According to DFT-r2SCAN, PtBe5 (space group F-43m, cubic) has a Be–Be nearest-neighbor distance of 2.10 Å and a Pt–Be nearest-neighbor distance of 2.47 Å.
According to DFT-r2SCAN, Y4IrSn3 (space group Pmm2, orthorhombic) has an Ir–Sn nearest-neighbor distance of 2.83 Å, an Y–Ir nearest-neighbor distance of 2.85 Å, a Sn–Sn nearest-neighbor distance of 2.98 Å and an Y–Sn nearest-neighbor distance of 3.09 Å.
According to DFT-r2SCAN, Y4NiGa12 (space group Im-3m, cubic) has a Ni–Ga nearest-neighbor distance of 2.46 Å, a Ga–Ga nearest-neighbor distance of 2.79 Å and an Y–Ga nearest-neighbor distance of 3.01 Å.
According to DFT-r2SCAN, TaAl12 (space group Im-3) has a Ta–Al nearest-neighbor distance of 2.75 Å.
At the DFT-r2SCAN level, KNa3RuO5 (space group C2/m) shows a Ru–O nearest-neighbor distance of 1.79 Å, a Na–O nearest-neighbor distance of 2.24 Å and a K–O nearest-neighbor distance of 2.79 Å.
According to DFT-r2SCAN, Fe3C (space group R-3c, rhombohedral) has a Fe–C nearest-neighbor distance of 1.93 Å.
At the r²SCAN+U level, Ni3PtO6 (space group P21/c, monoclinic) shows a Ni–O nearest-neighbor distance of 1.87 Å and a Pt–O nearest-neighbor distance of 1.96 Å.
At the DFT-r2SCAN level, YAB (YAl3(BO3)4) shows a B–O nearest-neighbor distance of 1.37 Å, an Al–O nearest-neighbor distance of 1.86 Å and an Y–O nearest-neighbor distance of 2.32 Å.
At the DFT-r2SCAN level, Nb2NiGe (space group P21/m, monoclinic) shows a Ni–Ge nearest-neighbor distance of 2.34 Å and a Nb–Ni nearest-neighbor distance of 2.57 Å.
At the r²SCAN+rVV10 level, C4H11N2O6P (space group P21) shows a H–O nearest-neighbor distance of 1.00 Å, a H–N nearest-neighbor distance of 1.02 Å, a C–H nearest-neighbor distance of 1.09 Å, a C–O nearest-neighbor distance of 1.22 Å, a H–P nearest-neighbor distance of 1.40 Å and a P–O nearest-neighbor distance of 1.51 Å.
According to DFT-r2SCAN, CeRuAl (space group Pnma, orthorhombic) has a Ru–Al nearest-neighbor distance of 2.62 Å and a Ce–Ru nearest-neighbor distance of 2.64 Å.
At the DFT-r2SCAN level, RbH3As4O12 (space group P1, triclinic) shows a H–O nearest-neighbor distance of 0.98 Å, an As–O nearest-neighbor distance of 1.64 Å and a Rb–O nearest-neighbor distance of 2.94 Å.